DFT results

| formula | symmetry | system | method | remark | result | observed |
|---|---|---|---|---|---|---|
| MoSiC2 | P63mc | - | SevenNet-l3i5 (machine-learned potential) | without LO-TO splitting | highest Γ-point phonon frequency 911 cm-1 | - |
| RhCo | R-3m | +1% uniaxial strain along [1-100] | DFT (PBEsol) | - | mean atomic volume 12.3 Å³ per atom | - |
| Pd$_{2}$Ni$_{2}$GeSi$_{3}$ | No. 6 | +1.5% equibiaxial strain in (001) | DFT (PBEsol) | - | mean atomic volume 13.7 Å³ per atom | - |
| CoCu | No. 166 | - | WC | - | total magnetic moment per atom 0.82 Bohr magnetons per atom | - |
| CuInC$_{2}$O$_{6}$ | No. 148 | at 3 gigapascals | DFT (PBE) | - | calculated E$_{g}$ (direct) 0.301 eV | - |
| CsCl-type AgLa | No. 221 | +2% (001) biaxial strain, out-of-plane dimension fixed | DFT (PBEsol) | - | DOS within ~0.2 eV of E$_{F}$ 1.082 states/eV per atom; average electron speed at the Fermi level 4.348 10⁵ m/s | - |
| cubic barium stannate | No. 221 | - | HSE06 hybrid DFT | - | calculated E$_{g}$ (direct) 2.513 eV | smallest direct gap = 3.5 eV (cubic perovskite, approximate) |
| AgCuCl$_{2}$ | No. 166 | - | PET-OMat-S (machine-learned potential) | - | E$_{form}$ -0.46 eV atom⁻¹ | - |